amorphous indium gallium oxide (3:1 In:Ga) with one O replaced by F, defect charge +1, fluoride anion with one Ga–F bond of 1.89 Å and two In–F bonds of 2.23 and 2.49 Å
functional: r2SCAN
remark: a learned potential made the glass
harmonic wavenumber of the highest localised defect vibration (host immobilised): 428 cm⁻¹
Bader effective charge of that F: -0.79 e

amorphous indium gallium oxide (In:Ga = 1:2 in atomic ratio) with interstitial chlorine, charge -1, as a chloride ion, with Cl bonded to Ga at 2.45 Å, In at 2.84 Å, In at 2.99 Å
functional: r2SCAN
remark: a learned potential made the glass
harmonic wavenumber of the highest localised defect vibration (host immobilised): 244 cm⁻¹
Bader effective charge of that Cl: -0.69 e

interstitial F in amorphous InGaZnO4 (cooled at 270 K/ps), charge -1, as a fluoride ion, with F bonded to In at 2.09 Å, In at 2.26 Å
functional: r2SCAN
remark: a learned potential made the glass
harmonic wavenumber of the highest localised defect vibration (host immobilised): 415 cm⁻¹
Bader effective charge of that F: -0.79 e

O_i defect in amorphous In-Ga-Zn oxide, cation ratio In:Ga:Zn = 1:2:1, charge -2, as an oxide ion, with O bonded to Ga at 2.02 Å, Zn at 2.05 Å, In at 2.08 Å, In at 2.43 Å
functional: r2SCAN
remark: a learned potential made the glass
harmonic wavenumber of the highest localised defect vibration (host immobilised): 539 cm⁻¹
Bader effective charge of that O: -1.29 e

Cl_O in amorphous In-Ga-Zn-O (In:Ga:Zn = 1:3:2), charge +1, as a chloride ion, with Cl bonded to Zn at 2.28 Å, In at 2.90 Å
functional: r2SCAN
remark: a learned potential made the glass
harmonic wavenumber of the highest localised defect vibration (host immobilised): 278 cm⁻¹
Bader effective charge of that Cl: -0.67 e

F_O in amorphous In-Ga-Zn-O (In:Ga:Zn = 3:2:1), q = +1, In–F–In bridging fluoride, bond lengths 2.21 and 2.23 Å
functional: r2SCAN
remark: a learned potential made the glass
harmonic wavenumber of the highest localised defect vibration (host immobilised): 332 cm⁻¹
Bader effective charge of that F: -0.80 e

Cl_i defect in amorphous In-Ga-Zn oxide, cation ratio In:Ga:Zn = 5:1:3, charge -1, as a chloride ion, with Cl bonded to In at 2.75 Å, In at 2.77 Å, In at 2.81 Å
functional: r2SCAN
remark: a learned potential made the glass
harmonic wavenumber of the highest localised defect vibration (host immobilised): 227 cm⁻¹
Bader effective charge of that Cl: -0.72 e

interstitial chlorine in amorphous In2O3, charge -1, as a chloride ion, with Cl bonded to In at 2.46 Å, In at 2.93 Å
functional: r2SCAN
remark: a learned potential made the glass
harmonic wavenumber of the highest localised defect vibration (host immobilised): 263 cm⁻¹
Bader effective charge of that Cl: -0.66 e